Computed values

Calculations on the 189Os Mössbauer parameters of Cl8Li2OsPb (P-1, triclinic) with r²SCAN+rVV10 yield a nuclear quadrupole coupling constant of osmium of 18.78 mm/s, an electric field gradient (EFG) V_zz at osmium nuclei of 26.4 ×10²¹ V/m² and a quadrupole asymmetry parameter for osmium of 0.76.

Calculations on Sn5Te7 (P-3m1, trigonal) with r²SCAN+rVV10 yield a CIELAB chroma of 7.

With r2SCAN, we obtain for GaNi3V2 (Cmmm, orthorhombic) a magnon stiffness constant D of 450 meV Å² and a micromagnetic exchange constant of 11 pJ/m.

With r2SCAN, we obtain for the 197Au Mössbauer parameters of AuLa2Zn5 (Cmcm, orthorhombic) an Au quadrupole splitting of 3.97 mm/s, an electric field gradient (EFG) V_zz at gold nuclei of 36.4 ×10²¹ V/m² and a quadrupole asymmetry parameter for gold of 0.42.